First-principles data

When the BH3 adsorbate on Ru(10-15) precovered with acetylacetonate (acac) at an areal density of 1.8 nm⁻² (1.69 nm² cell, acac: acetylacetonate) is calculated with RPBE//rev-vdW-DF2 (remark: the same calculation in rev-vdW-DF2 missed its lab check on clean surfaces), the surface binding energy of the adsorbate, Eb (negative if bound) is -2.33 eV.
We ran r²SCAN+rVV10//rev-vdW-DF2 on RhCp(CO)2 adsorbed on Rh(211) precovered with 7.9 NH per nm² (1.78 nm² cell) (remark: the same calculation in rev-vdW-DF2 missed its lab check on clean surfaces; an adsorbate's ring lies on the surface, and has nearly left its metal; the slab's lower magnetic state isn't used) and found that its surface binding energy of the adsorbate, Eb (negative if bound) is -3.75 eV.
When the CH3CH2OH adsorbate on Mo(110) precovered with acetylacetonate (acac) at an areal density of 2.3 nm⁻² (1.75 nm² cell, acac: acetylacetonate) is calculated with optB88-vdW//rev-vdW-DF2 (remark: the same calculation in rev-vdW-DF2 missed its lab check on clean surfaces; the layer has a lower arrangement that the search missed), the surface binding energy of the adsorbate, Eb (negative if bound) is -0.91 eV.